Simulation summary

compound & case & method & remark & reverse activation barrier from the separately adsorbed products [eV] & energy of the transition state relative to the gas-phase reactant [eV] \\
\hline
dissociation of adsorbed CH$_3$OH into adsorbed CH$_3$ and adsorbed OH on Ru(0001) bearing 2.5 acetylacetonate ligands per nm² & 1.59 nm² cell, acac: acetylacetonate & RPBE//rev-vdW-DF2 & the barrier may be too high, as the path starts above the reactants' lowest state; the barrier may be too low, as DFT didn't follow the whole path & 1.90 & 1.58 \\
reaction Si3H8* → SiH3SiH2* + SiH3* on Si-terminated IrSi(011) (axes b < a < c) precovered with 2.5 CH2CHCH2 per nm² & 1.57 nm² of surface per periodic cell & optB88-vdW//rev-vdW-DF2 & the same calculation in rev-vdW-DF2 missed its lab check on clean surfaces' barriers; the layer rearranges into a higher form than its reference, and a lower one may exist; the path may rise further; only an estimate, as no saddle converged; further bonds break past the saddle & 3.68 & 0.48 \\